First-principles data

rSCAN run on cubic Ni2AuSn intermetallic (space group Fm-3m, #225) finished: electronic density of states near the Fermi level (within about 0.2 eV) = 0.497 states/eV per atom, average Fermi velocity = 7.099 10⁵ m/s
r²SCAN run on Nb3Co3SnGeSi2 (space group Pm) finished: cell length a = 6.153 Å, b = 3.596 Å, unit cell dimension c = 6.993 Å, ρ = 7.547 g/cc, mean nearest-neighbour distance = 2.382 Å, lattice angle β of the conventional cell = 91.15 °
HSE06@PBE run on orthorhombic Sr2Pb2O3S (space group Fmm2, #42) finished: calculated band gap = 1.3 eV
GGA-PBEsol run on ZrTa8AlC6 (space group P-6m2), +1.6% biaxial strain in the (0001) plane, other dimensions held finished: mean nearest-neighbour distance = 2.304 Å, shortest bond length from Al to its first coordination sphere = 2.890 Å, longest Al bond length in the first coordination shell = 3.162 Å
DFT-LDA run on rhombohedral Mo2RhNiAl4 intermetallic (space group R-3m, #166), pressurized to 4 GPa finished: atomic volume = 13 A^3/atom
PET-OMat-S (machine-learned potential) run on rhombohedral FeNi2TeO6 (space group R3, #146), under biaxial strain of -2% in the (0001) plane (remark: not the ground state) finished: E_strained − E_unstrained = 8.647 meV per atom, half-trace of the in-plane stress tensor (compression negative) = -6.349 GPa
PBE0@PBE run on orthorhombic tin zinc oxide (Sn3ZnO4) (space group Pmm2, #25) finished: calculated band gap = 1.6 eV
GGA-PBEsol run on trigonal magnesium cadmium zinc selenide (MgCdZnSe3) (space group P3m1, #156) (remark: doubtful) finished: direction-averaged optical dielectric constant = 6.574, directionally averaged long-wavelength refractive index = 2.564
GGA-PBEsol run on tetragonal Ba3Y2O5F2 (space group I4/mmm, #139) finished: atomic volume = 18 A^3/atom
r²SCAN run on monoclinic ordered Ge0.25Sn0.75O2 (space group C2/m, #12) finished: shear sound speed (polycrystalline) = 3.973 km/s, elastic Debye temperature θ_D = 586.8 K
MACE-MPA-0 (machine-learned potential) run on orthorhombic ordered Zr0.25Hf0.75O2 (space group C222, #21) finished: shear modulus (VRH average) = 42.57 GPa, E_Hill = 117.4 GPa, polycrystalline Poisson's ratio ν (Hill average) = 0.379, longitudinal sound velocity v_l (polycrystalline) = 5.501 km/s, shear sound speed (polycrystalline) = 2.426 km/s, elastic Debye temperature θ_D = 334.8 K
SevenNet-l3i5 (machine-learned potential) run on Sr2AlNbO6 (space group P4/mmm), -3% biaxial strain in the (100) plane, other dimensions held finished: E_strained − E_unstrained = 28.91 meV per atom, half-trace of the in-plane stress tensor (compression negative) = -13.30 GPa
PBE0@PBE run on orthorhombic LaTaO4, -3.6% (001) biaxial strain, out-of-plane dimension fixed finished: calculated direct band gap = 6.093 eV
GGA-PBE run on orthorhombic Hf4CP3 (space group Pmmm, #47) finished: ρ = 10.21 g/cc, mean nearest-neighbour distance = 2.480 Å, cell length a = 3.543 Å, b = 5.118 Å, unit cell dimension c = 7.345 Å, mean distance between the phosphorus site and the 6 closest atoms = 2.604 Å
PBE+U run on hexagonal cesium manganese tin oxide (Cs2MnSn3O9) (space group P63/mmc, #194) finished: net spin moment = 0.0 μB per atom
GGA-PBEsol run on molybdenum sulfide (MoS2), freestanding sheet, in-plane ε_xx = ε_yy = +1.6% finished: IP = 5.9 eV
GGA-PBEsol run on MoCoAl2 (space group P4/mmm) finished: formation energy from the elements = -0.3 eV/atom
GW (G0W0 from PBE) run on rhombohedral RbAsF6 (space group R-3, #148), pressurized to 3 GPa finished: calculated direct band gap = 9.955 eV
GGA-PBEsol run on tetragonal lead calcium titanium oxide (PbCaTi2O6) (space group P4/mmm, #123), pressurized to 4.5 GPa finished: cell length a = 3.849 Å, unit cell dimension c = 7.708 Å, ρ = 6.382 g/cc, mean nearest-neighbour distance = 2.072 Å, shortest bond length from Ti to its first coordination sphere = 1.889 Å, longest Ti bond length in the first coordination shell = 1.965 Å
SCAN run on cubic RePdAgIn intermetallic (space group F-43m, #216), pressurized to 4 GPa finished: net spin moment = 0.6 μB per atom
GGA-PBE run on hexagonal rubidium bromide (RbBr) (space group P63/mmc, #194) finished: formation energy from the elements = -1.8 eV/atom [experiment: RbBr (cubic, Fm-3m): formation enthalpy = -394.6 kJ/mol (298 K)]
HSE06+D3(BJ) run on tetragonal ordered RbCl0.5Br0.5 (space group P4/mmm, #123) finished: calculated direct band gap = 5.403 eV
GGA-PBE run on MgCd3Zn2O6 (space group Cm), +1.6% biaxial strain in the (001) plane finished: longest Zn bond length in the first coordination shell = 2.054 Å, lattice strain Δd/d_0 of the (001) planes = -2.314 %
r²SCAN run on orthorhombic Mg2Sb3AsO12 (space group Cmm2, #35) finished: ρ = 5.845 g/cc, mean nearest-neighbour distance = 1.933 Å, cell length a = 6.507 Å, b = 6.528 Å, unit cell dimension c = 9.106 Å, mean distance between the arsenic site and the 6 closest atoms = 1.855 Å